Calculated properties

| crystal | space group | system | method | remark | result |
|---|---|---|---|---|---|
| HfO2 on Si(001) | - | O atom (bonded to 3 Hf at 2.01 to 2.25 Å; 0.4 Å from the defect's centre; 5.1 Å into the amorphous HfO2 from the interface) at an O vacancy (charge +2; 5.3 Å into the amorphous HfO2 from the interface) in a stack | PBEsol ΔSCF on HSE06 geometries | atoms' shifts narrowly missed their lab check; one small model of the interface; includes a wider rearrangement of the stack; atoms move off their sites; the defect has rebonded away from its first site; not converged with the cell's size | ΔBE(O 1s) vs. the interior mean of defect-free amorphous HfO2 0.42 eV; O 1s binding energy shift due to initial-state effects, relative to the line averaged over the interior of the amorphous HfO2 before the defect is introduced 0.45 eV |
| N2H4* → NH2NH* + H* on Rh(211) precovered with 1.7 hfac nm⁻² | - | 1.78 nm² cell, hfac: hexafluoroacetylacetonate | harmonic transition-state theory on rev-vdW-DF2 | this method missed its lab check on clean surfaces' barriers; the layer rearranges into a higher form than its reference, and a lower one may exist; the layer has a lower arrangement that the search missed; the barrier may be too high, as the path starts above the reactants' lowest state; the search may have missed a lower arrangement of the layer | log10 k_fwd (s⁻¹) at 200 °C 1.8; log10 k_fwd (s⁻¹) at 300 °C 3.9; log10 k_fwd (s⁻¹) at 400 °C 5.4; common logarithm of the rate constant of the back reaction in s⁻¹ per site, at 300 °C and unit coverages 3.5 |
| Ni(tmeda)Cl2 adsorbed on Al/Ni-terminated NiAl(110) precovered with 11.0 H per nm² | - | 1.64 nm² cell, tmeda: tetramethylethylenediamine | optB88-vdW//rev-vdW-DF2 | the same calculation in rev-vdW-DF2 missed its lab check on clean surfaces | surface binding energy of the adsorbate, Eb (negative if bound) -2.07 eV; weakening of adsorption relative to the clean surface (positive if weaker) -0.30 eV |
| Al4Sb3As | P-43m | H interstitial defect (H_i), an ordered alloy | G0W0 from r2SCAN + r2SCAN+rVV10 relaxation energies | a lower state may be missing; spin-orbit coupling matters here, and is left out; not converged with the cell's size; not checked against measurements | (+/-) charge transition level above the VBM 0.68 eV |
| hydroxylated rutile SnO2(110), with 4.7 terminal OH and 4.7 bridging OH per nm² | - | reaction O-H* + TiCl4 → O-TiCl3* + HCl (first ligand exchange), 1.29 nm² cell | HSE06-D3(BJ)//r2SCAN+rVV10 | not checked against measurements; sensitive to the slab's thickness | binding energy before reaction (negative if bound) -1.23 eV; reaction energy ΔE, separated reactants → separated products -0.78 eV; reaction energy ΔE, separated reactants → adsorbed products (before desorption) -0.75 eV |
| am-InGaZnO4 | - | O vacancy holding one H (charge 0; as H on metal; the missing O was bonded to 3 In; nearest metals In at 2.0 Å, In at 2.2 Å, In at 2.3 Å, Zn at 3.1 Å and In at 3.1 Å) | HSE06 on r2SCAN geometries | not checked against measurements; a learned potential made the glass; the structure isn't a minimum in HSE06; it may ionize in a larger cell; this form is never the stable one in HSE06 | overall ESR hyperfine broadening from In, Ga and H nuclei (standard deviation σ) 273.5 mT; root-mean-square width of the entire electron spin resonance spectrum arising from indium, gallium and hydrogen hyperfine interactions (neglecting the nucleus that broadens it most) 83.7 mT; participation ratio (PR) of the spin density as a fraction of a roughly 170-atom cell 0.051 |
| inward diffusion of H at the ferromagnetic Ni(111) surface | - | the most weakly bound atom of an adsorbed layer of 10.5 H atoms/nm² (5 per cell), with the others left on the surface, from its most stable site on the surface to that up to 2.15 Å deep, no tunneling | BEEF-vdW + harmonic transition-state theory on rescaled rev-vdW-DF2 geometries and vibrations | not checked against measurements | decimal logarithm of the rate constant k in reciprocal seconds at 200 °C 4.4; decimal logarithm of the rate constant k in reciprocal seconds at 300 °C 5.9; decimal logarithm of the rate constant k in reciprocal seconds at 400 °C 7.0 |
| the reaction Al(CH3)2Cl* → Al(CH3)Cl* + CH3* on Al-terminated RuAl(100) precovered with 2.5 (EtCp) per nm² | - | 1.61 nm² cell | RPBE//rev-vdW-DF2 | the barrier may be too high, as the path starts above the reactants' lowest state; the saddle has no imaginary mode on a rigid slab; the layer rearranges into a higher form than its reference, and a lower one may exist; the search may have missed a lower arrangement of the layer; the clean surface's cell may differ in width | transition-state destabilisation relative to the clean surface, both energies referenced to the gas (positive = less stable) 2.23 eV |
| amorphous In-Zn oxide (In:Zn = 5:1) | - | O atom (bonded to 4 In; 3.04 Å from the defect) at an O vacancy (charge 0; the missing O was bonded to 3 In; nearest metals In at 1.8 Å, In at 1.9 Å, In at 2.4 Å, Zn at 3.0 Å and In at 3.8 Å) | r²SCAN | not checked against measurements; a learned potential made the glass; with the core hole its sign may differ | initial-state O 1s core-level binding energy shift relative to the O average in the defect-free film 0.41 eV; O 1s binding energy shift in the initial-state approximation, relative to the same atom without the defect 0.23 eV |
| clean NiSi(010) slab (Miller indices referred to the Pnma cell with b shortest) | - | C atom (bonded to 3 H and N; C-N 1.45 Å; one of 8 alike) of intact adsorbed Ta(NMe2)5, coverage 0.44 per nm² | RPBE ΔSCF on r2SCAN+rVV10 geometries | not checked against measurements; the thin slab distorts; the surface is metastable, as it has a lower form; at best metastable, as a reacted form is lower; the hole is probably overscreened in this small cell; a charge-transfer final state, so the main line may lie higher | C 1s XPS chemical shift vs. C bonded to 3 H and N in gas-phase Ta[N(CH3)2]5 (adsorbate-free surface work function added) 0.72 eV |
| hexagonal La2O3 | P-3m1 | Si on the La site next to Ge on the La site (Si_La–Ge_La), charge +1, spin 1/2, about C1 symmetry, nucleus: Ge with 3 O at 1.80 to 1.87 Å, part of the defect and with the most spin | PBEsol on HSE06 geometries | this charge is never the stable one; the isotropic part lacks core polarization | isotropic ⁷³Ge hyperfine constant -567 MHz; b(⁷³Ge) (hyperfine tensor with A∥ = a + 2b) -16.0 MHz |
| surface-hydroxylated bixbyite-structured In2O3(111) bearing 3.4 bridge-bonded OH per nm² | - | Cl atom (bonded to In of the surface) of reacted HfCl4 (split into Cl3Hf (on In and O) and Cl (on In)), coverage 0.56 per nm² | HSE06 ΔSCF on r2SCAN+rVV10 geometries | its lab check passed, but had no case like this; other products may be lower | binding energy Eb of the chlorine 2p3/2 level with respect to the vacuum level of the surface without adsorbates (calibrated to one measured line) 202.01 eV |
| beta-SiC | - | native Si interstitial (Si_i), 3C polytype, charge +2, spin 1, about C3v symmetry, nucleus: Si with 4 C at 1.81 to 2.00 Å and 1 Si at 2.40 Å, 2.4 Å from the atom with the most spin, mean of 3 alike | PBEsol on HSE06 geometries | the ground state is unsure; the cell is far too small for this state; the isotropic part lacks core polarization | ²⁹Si Fermi contact term -3.58 MHz; silicon-29 dipolar hyperfine coupling constant (A∥ − A_iso)/2 -1.55 MHz |
| three-step thermal ALD cycle (Ni(iPr-amd)2 / Al(CH3)3 / H2) depositing Ni2Al3 on Al-terminated Ni2Al3(10-11) | - | doses: 10 Pa for 2 s then 100 Pa for 10 s then 100 Pa for 10 s, with 5 s purges, iPr-amd: N,N'-diisopropylacetamidinate | a mean-field microkinetic model on rev-vdW-DF2 (worse than guessing on published processes) | this model missed its lab check; the precursor already loosens a ligand as it lands; the model has no sink for the precursor's carbon, so any that stays limits growth; saturation is unsure, as dense layers rebuild the surface; growth, off the film's composition, with solid AlN favoured; the co-reactant alone keeps depositing its own metal | net Al loading per cycle at T = 400 °C 3.1 atoms/nm²; net Ni loading per cycle at T = 400 °C 0.99 atoms/nm² |
| α-cristobalite SiO2(101) with 4.9 single silanols per nm² | - | gain peak (mostly the O-H stretch of weakly hydrogen-bonded OH bonded to Si) in the infrared difference spectrum (after less before, reacting groups only, field normal to the surface, 20 cm-1 line width) of the step O-H* + SiH2I2 → O-SiH2I* + HI, 1.6 nm² cell | r2SCAN+rVV10 | not checked against measurements; the product may have lower forms | gain in integrated IR intensity per cell, taken as that of one line of matching height 110 km/mol |
| aqueous cleavage of the Si-Si bond of SiF3-SiH2PH2 (a cluster model of phosphorus-doped silicon) by F⁻ | - | 3 further explicit waters, etchant at 1 mol/L, associative path | LC-ωPBE-D3(BJ)/SMD//B3LYP-D4 | this method missed its lab check | free energy of intermediate 1 (adduct) at 25 °C with respect to the separated reactants -17.0 kJ/mol; ΔG of TS2 vs. separated reactants (Si–O formation, 25 °C) 2.4 kJ/mol; Gibbs energy ΔG of the 2nd intermediate (addition complex) relative to the infinitely separated reactants at 25 °C -0.9 kJ/mol; Gibbs energy of the third transition state relative to the separated reactants (Si-Si breaks and 2 H transfers, 25 °C) 67.9 kJ/mol; ΔG(separated reactants → product complex) at 25 °C -119.8 kJ/mol |